Calculated properties

| Compound | Symmetry | System | Theory | Index of refraction of the film at 193 nm | Film extinction coefficient at 193 nm |
|---|---|---|---|---|---|
| rhombohedral Sb4Te3 | R-3m, rhombohedral | gap: HSE06, wavelength: 193, period: 100, width: 30, height: 150 | r2SCAN, with independent particles | 1.34 | 1.58 |